First-principles data

compound & case & theory & remark & core-level Ga 2p binding-energy shift (relative to its element's mean in the defect-free film) [eV] \\
\hline
a-InGaZnO4 (low density, 5.24 g/cc) & Ga atom (neighbours O at 1.83, 1.83 and 1.87 Å; H at 1.62 Å; nearest metal Ga at 3.03 Å; 1.62 Å from the defect) at an O vacancy holding one H (charge -1; as H on metal; the missing O was bonded to 2 In and 1 Ga; nearest metals Ga at 1.8 Å, In at 2.2 Å, In at 2.5 Å, Ga at 3.2 Å and In at 3.5 Å) & r²SCAN ΔSCF & not checked against measurements; a learned potential made the glass; metals trap two of the electrons, and in HSE06 such forms are almost never as stable as charge +1; includes a lasting rearrangement of the glass; without the cell's charged background, about 0.2 eV higher per unit of positive charge & 0.17 \\